{"formula": "amorphous Al2O3 on amorphous In3GaZn2O8", "case": "added W atom (bonded to 6 O at 1.77 to 2.08 Å; 6.5 Å into the amorphous In3GaZn2O8 from the interface) at W on In's site with added H (charge +4; 7.1 Å into the amorphous In3GaZn2O8 from the interface) in a stack", "xc": "HSE06 hybrid DFT", "remark": "one small model of the interface; includes a wider rearrangement of the stack", "ground-state intrinsic atomic orbital (IAO) charge on the tungsten atom [e]": 2.05}